According to HSE06, O-deficient site (V_O) with added N close to the a-HfO$_{2}$/a-InGaZn$_{4}$O$_{7}$ interface (1.0 Å into the amorphous HfO2 from interface 1) (remark: one site in one model; a metastable level; includes a wider rearrangement of the stack; this method missed its lab check) has a (+5/+4) charge transition level above the a-InGaZn$_{4}$O$_{7}$ VBM of 2.38 eV.